Simulation summary

Tl2Zn3RuF12 (R-3m); r2SCAN; avg. Bader charge (Tl) 0.91 e; avg. Bader charge (Zn) 1.53 e; avg. Bader charge (Ru) 2.21 e; avg. Bader charge (F) -0.72 e
CaFe₂O₄ (Pnma, no. 62); r²SCAN+U; avg. Bader charge (Ca) 1.56 e; avg. Bader charge (Fe) 1.89 e; avg. Bader charge (O) -1.34 e
LiFe(SeO₃)₂ (I-42d, no. 122); r²SCAN+U; m*_DOS (electrons) 18 m₀; effective density of states at the conduction band edge at room temperature 1.8e+21 per cm³; energy distance to the next-lowest conduction band with the same spin orientation 0.00 eV; hole effective mass 16 m₀; hole DOS effective mass 14 m₀; effective valence band density of states (300 K) 1.3e+21 per cm³
Ca₄GeP (P4/mmm, no. 123); r2SCAN; partial DOS of Ca 3d states at EF per eV and Ca atom 0.51; partial DOS of Ge 4s states at EF per eV and Ge atom 0.009; partial DOS of Ge 4p states at EF per eV and Ge atom 0.070; partial DOS of P 3p states at EF per eV and P atom 0.032
tetragonal tungsten bronze K₂CeTa₅O₁₅; r²SCAN+U; Ta 5d PDOS per atom integrated over occupied states 2.3; centroid of the occupied Ta 5d PDOS (E_VBM = 0) -5.72 eV; O 2p PDOS per atom integrated over occupied states 4.9; centroid of the occupied O 2p PDOS (E_VBM = 0) -4.25 eV
La₂GeAt₂ (P-3m1, no. 164); HSE06; calculated band-gap energy 0.63 eV
Y₅SeS₄ (C2/m, no. 12); r2SCAN; DOS at the Fermi level 0.45 per eV per atom
Tl2Rh2PuO6 (C2/m); r2SCAN; ΔHf -1.51 eV per atom
ZrPd₃ (P6₃/mmc, no. 194); r2SCAN; unscreened plasma frequency 3.56 eV; Fermi velocity vF (rms) 4.56 ×10⁵ m/s; product of resistivity and mean free path 20.3 ×10⁻¹⁶ Ω m²; minimum unscreened plasma frequency 3.17 eV; maximum Drude plasma frequency 4.25 eV; best-axis ρλ 12.0 ×10⁻¹⁶ Ω m²
K₂SnHCl₅ (Cmc2₁, no. 36); r²SCAN+rVV10; average Bader volume of K 20.3 Å^3; average Bader volume of Sn 22.6 Å^3; average Bader volume of H 3.9 Å^3; average Bader volume of Cl 33.1 Å^3
RbNdSiSe₄ (P2₁/m, no. 11); r²SCAN+rVV10; m*_DOS (electrons) 1.8 m₀; effective density of states at the conduction band edge at room temperature 6e+19 per cm³; energy offset of the second conduction band from the first 0.46 eV; hole effective mass 0.79 m₀; hole DOS effective mass 1.7 m₀; effective valence band density of states (300 K) 5.3e+19 per cm³
NdTl₃ (Pm-3m, no. 221); r2SCAN; average Bader volume of Nd 22.3 Å^3; average Bader volume of Tl 29.3 Å^3
KMnF3 (I4/mcm); r²SCAN+U; ΔHf -3.04 eV per atom
Cs₃RbNa₂As₂ (P3m1, no. 156); r²SCAN+rVV10; energy above the ground-state hull 3 meV/atom; cohesive energy 1.93 eV per atom; crystallographic density Dx 3.71 g/cm³
KBiCu₂S₃ (P-1, no. 2); r2SCAN; effective mass of holes at 9° to the a-axis 1.1 m₀; hole effective mass at 10 degrees from the direction perpendicular to the ab plane 1.8 m₀; mh* (5° from b) 5.2 m₀
ReBr₄ (C2/m, no. 12); r²SCAN+rVV10; energy above the ground-state hull 14 meV/atom; cohesive energy 3.16 eV per atom; crystallographic density Dx 6.29 g/cm³; heat of formation with spin-orbit effects included -0.365 eV per atom; vs experiment: ReBr4 (phase not stated): density = 5.47 g/cm³